decomposition of surface-bound CH3CH(CH3)OH to surface-bound CH3CH(CH2)OH and H on Ru(0001) with 2.9 coadsorbed CH2CHCH2 per nm², surface cell area 1.02 nm²; harmonic transition-state theory on RPBE//rev-vdW-DF2 (remark: any barrier to entering the layer is left out; may be too fast, as any rise to the separated fragments isn't counted); common logarithm of the reaction probability per surface collision from the gas phase at 300 °C, layer blocking not included: -19.0
trigonal V2N [P-31m, trigonal], Zn hopping between interstitial positions; r²SCAN; Q_Bader(Zn), lowest-energy state: -0.94 e; local magnetic moment on Zn in the most stable configuration: 0 μ_B; defect relaxation volume in the ground state: 16.9 Å^3; nearest zinc-vanadium separation in the lowest-energy state: 2.23 Å
gaseous Al(SiCl3)Cl2, name: dichloro(trichlorosilyl)aluminium; G0W0@ωB97X-D3(BJ)//ωB97X-D3(BJ) (remark: not checked against measurements); negative of the energy of occupied level 2 relative to vacuum, counted from the highest, degenerate levels grouped: 12.1 eV; negative of the energy of occupied level 3 relative to vacuum, counted from the highest, degenerate levels grouped: 12.5 eV; negative of the energy of occupied level 4 relative to vacuum, counted from the highest, degenerate levels grouped: 13.0 eV; negative of the energy of occupied level 5 relative to vacuum, counted from the highest, degenerate levels grouped: 13.9 eV; negative of the energy of occupied level 6 relative to vacuum, counted from the highest, degenerate levels grouped: 14.2 eV; negative of the energy of occupied level 7 relative to vacuum, counted from the highest, degenerate levels grouped: 14.9 eV
a-GaZnO (Ga:Zn = 2:1), O atom (bonded to 2 Ga and 1 Zn; 3.81 Å from the defect) at interstitial H (charge -1; as a hydroxyl; nearest metals Ga at 2.3 Å, Zn at 2.5 Å, Ga at 2.7 Å, Zn at 2.8 Å and Ga at 2.9 Å); HSE06 on r²SCAN geometries (remark: such values missed their lab check; a learned potential made the glass; metals trap two of the electrons); ¹⁷O NMR quadrupolar coupling parameter C_Q: 5.18 MHz
amorphous In-Ga-Zn oxide (In:Ga:Zn = 2:1:3), O atom (bonded to 2 In, 1 Ga and 1 Zn at 1.92 to 2.33 Å), defect-free, quenched sample 7; HSE06 on r²SCAN geometries (remark: such values missed their lab check; a learned potential made the glass); ¹⁷O NMR quadrupolar coupling parameter C_Q: 3.36 MHz
Cl dopant at the O site of amorphous Ga-Zn-O with cation ratio Ga:Zn = 1:1, O site with bonds to Ga (1.85, 1.89 Å) and Zn (1.97 Å) before defect formation, ε_F at the CBM, μ = ½E(Cl2) and ½E(O2); DD-PBE0 (remark: a learned potential made the glass; not checked against measurements; one site in one model); defect formation energy, q = +1: 2.96 eV
rutile TiO2 with 2 Mg for Ti and 4 Sb for Ti in 12 formula units, lowest arrangement found, stress-free, space group Pmmn; r²SCAN+rVV10 (remark: not checked against measurements); effective coordination number (ECoN) of Sb: 6; maximum antimony offset with respect to its site in the ideal structure: 0.04 Å; average Mg–ligand bond length: 2.058 Å; smallest nearest-neighbor distance around Mg: 2.049 Å; effective coordination number (ECoN) of Mg: 6; maximum magnesium offset with respect to its site in the ideal structure: 0.02 Å
a-InZnO (In:Zn = 2:1), In atom (bonded to 5 O at 2.08 to 2.25 Å), quenched structure 6, no defects; r²SCAN (remark: such values missed their lab check, which had only other elements; a learned potential made the glass; the sign means little, as η is near 1); QCC C_Q for In-115: 221 MHz; electric field gradient asymmetry parameter: 0.94
reaction Mo((CH3)3CN)2(N(CH3)2)2* + H* → Mo((CH3)3CN)2(N(CH3)2)* + HN(CH3)2* on Si-terminated hexagonal MoSi2(10-11); harmonic transition-state theory on optB88-vdW//rev-vdW-DF2 (remark: the same calculation in rev-vdW-DF2 missed its lab check on barriers; a much lower path may exist; only an estimate, as no saddle converged); base-10 logarithm of the per-site forward rate constant in s⁻¹ at 200 °C and unit coverages: -4.4; base-10 logarithm of the per-site forward rate constant in s⁻¹ at 300 °C and unit coverages: -1.4; base-10 logarithm of the per-site forward rate constant in s⁻¹ at 400 °C and unit coverages: 0.7; lg(k_rev/s⁻¹) at 300 °C, site-normalised, unit coverages: -13.4
α-cristobalite SiO2(101) with 4.9 single silanols per nm², band of the Hf-O stretch of OH bonded to Hf (the lower in wavenumber of 2 such; one mode per cell) at the reacting site after the step O-HfCl2(OH)* + H2O → O-HfCl(OH)2* + HCl (earlier: HfCl4 binds at O-H and loses Cl as HCl, then H2O replaces the grafted group's Cl with OH, releasing HCl), 1.6 nm² cell; rev-vdW-DF2 (remark: not checked against measurements; the product may have lower forms); surface-normal component of the infrared intensity per cell: 0.8 km/mol
amorphous 2:1:2 indium-gallium-zinc oxide, mean spectrum of 56 random O atoms, without defects, with a broadening of 1 eV, energy calibration based on the measured peak position of ZnO; LAK with a full core hole on r²SCAN geometries (remark: such values missed their lab check; a learned potential made the glass); O K-edge onset energy (σ = 0.25 Mb): 531.74 eV; intensity-weighted mean energy of the O K-edge absorption (528–548 eV): 538.46 eV; energy position E_max of the only O K-edge XAS maximum: 534.4 eV
Be solute at the CSL-matched Cu(111)‖Ru(0001) interface, solute on the most compressed Cu site, 1 solute per 0.72 nm², 13:12 surface-cell match, 16.1° rotation, Ru strained -2.7% and -2.7%; r²SCAN (remark: not checked against measurements; an idealized interface, with no sites tried inside the Ru); E_seg vs. substitutional solute in bulk Cu (E_seg < 0: segregation favored): -0.03 eV
L10 TiAl(101) / 7.2 O atoms per nm² / L10 TiAl(101) junction, from bottom to top, no twist between close-packed directions, aligned leads; LDA + Landauer transport (remark: the same calculation in r2SCAN missed its lab check on sharp joins of pure metals; an idealized interface; its magnetic state is unsure); area-normalized resistance: 1.96 fΩ m²; ⟨R⟩, average electron reflection probability: 63.0 %; Landauer conductance per unit cross-sectional area: 0.3221 ×10¹⁵ S/m²
amorphous 2:3:1 indium-gallium-zinc oxide, Ga atom (bonded to 5 O; 3.91 Å from the defect) (the higher in coupling of 2 such) at an O vacancy holding two H (charge +2; as one H on metal and a hydroxyl; the missing O was bonded to 1 In and 2 Ga; nearest metals Ga at 1.9 Å, In at 2.1 Å, Ga at 2.5 Å, In at 3.1 Å and Ga at 3.5 Å); HSE06 on r²SCAN geometries (remark: such values missed their lab check; a learned potential made the glass); C_Q(⁷¹Ga): 19.0 MHz
Mn-doped Mo(110)/bilayer graphene coincidence interface, area per solute 1.12 nm², commensurate at 16:22 surface cells, twist angle of 6.2°, in-plane strains of -0.1% and -2.6% in the graphene; RPBE+D4 (remark: not checked against measurements; an idealized interface, with no sites tried inside the graphene; its dispersion energy is unsure; its electronic state is unsure); ΔE_seg for the most stable segregation site, bulk Mo substitutional reference (negative = attractive): -0.41 eV
[Y(NH2O)(H2O)6]²⁺(aq), distorted dodecahedral, singlet, ligand bound by 1 O on N and 1 amine N; ligand, in any protonation state: hydroxylamine; B3LYP-D4/C-PCM with no outer waters; oxygen–hydrogen bond length for the most positive hydrogen: 0.971 Å; vibrational ZPE: 454.2 kJ/mol; coordination number of the Y center: 8
reaction Ru(C6H6)* → Ru(cyclo[CCHCHCHCHCH])* + H* on Ru/Si-terminated CsCl-type RuSi(110) precovered with 14.4 Si per nm², surface cell area 0.97 nm²; rev-vdW-DF2 (remark: this method puts whole depositions too far uphill; the surface itself rearranges); energy of reaction with all species adsorbed separately: 0.39 eV
GaN(0001) with 75% OH and 25% H2O on the top-layer Ga sites, Si atom (in C5H16NSi, which has no bond to the surface; bonded to 3 C and N) of reacted SiMe3(NMe2) (turned into C5H16NSi (with H from the slab, with no bond to the surface)), surface concentration Γ = 0.95 nm⁻²; PBEsol ΔSCF on r²SCAN+rVV10 geometries (remark: its lab check passed, but had no case like this; the slab has an unscreened polarization field; the surface is metastable, as it has a lower form; the slab's own field lowers the top's lines by roughly 0.2 eV against the substrate's; other products may be lower); Si 2p3/2 binding energy (referenced to the vacuum level of the adsorbate-free surface, calibrated to one measured line): 106.90 eV
polar orthorhombic (Pca21) Hf0.5Zr0.5O2 with Mg on 6.25% of the cation sites and compensating vacancies on 3.12% of the O sites, (111) film at -2% biaxial strain, one quasi-random Hf15Zr15Mg2O62 cell; r²SCAN+rVV10; mass density: 8.055 g/cm³; effective polar vibrational mode frequency: 304 cm⁻¹
a-HfO2 with F coverage of 6.7 nm⁻², F atom (bonded to W, and to Hf of the surface; one of 3 alike) of intact adsorbed WF6, surface concentration Γ = 0.84 nm⁻²; r²SCAN on r²SCAN+rVV10 geometries (remark: one small patch, and a learned potential made the glass; the surface is metastable, as it has a lower form; a bond of the surface opens); Bader effective charge of fluorine in the ground state: -0.71 e; q_Bader(F) with the core hole (hole charge included): -0.01 e; change in adsorbate Bader electron population from the ground state to the core-hole state (overestimates electron transfer): 0.20; highest minus lowest initial-state F 1s core-level shift (CLS) among like atoms: 0.29 eV
a single H adatom on bare monoclinic ZrO2(-111); HSE06+D3(BJ)//r²SCAN+rVV10 (remark: not checked against measurements); ΔE_ads from the free atom (negative = exothermic): -1.066 eV
C_Si + H near the 4H-SiC/SiO2 interface (polar faces), 3.8 Å deep in 4H-SiC, interface 2, C-face (000-1) 4H-SiC/SiO2; r²SCAN (remark: one site in one model; the passivant doesn't stay bonded at the defect; not checked against measurements); energy released on binding a free H atom, with the defect in charge state 0 both before and after: 2.03 eV; binding energy of H relative to the gas-phase atom (Fermi energy at the valence-band maximum of 4H-SiC, positive if favourable): 3.07 eV; hydrogen binding energy referenced to the isolated atom (Fermi energy at the center of the 4H-SiC bandgap, positive if favorable): 2.03 eV
tetragonal TiO2 [P42/mnm, tetragonal], rutile-type structure, uniaxial tension along [110], other stresses relaxed; GGA-PBEsol (remark: not checked against measurements; in r2SCAN an instability sets in before the peak); ε_eng at peak tensile stress: 13.8 %
amorphous Ga-Zn oxide (Ga:Zn = 1:5), Zn atom (with a share of the trapped electrons; neighbours O at 1.99, 2.05 and 2.17 Å; nearest metal Zn at 2.42 Å; 4.03 Å from the defect) at interstitial H (charge -1; as a hydroxyl; nearest metals Zn at 2.5 Å, Zn at 2.5 Å, Zn at 3.3 Å, Zn at 3.4 Å and Zn at 3.6 Å); LAK on r²SCAN geometries (remark: such values missed their lab check; a learned potential made the glass; it may ionize in a larger cell; metals trap two of the electrons, and in HSE06 such forms are almost never as stable as charge +1); C_Q(⁶⁷Zn): -20.3 MHz; electric field gradient asymmetry parameter: 0.54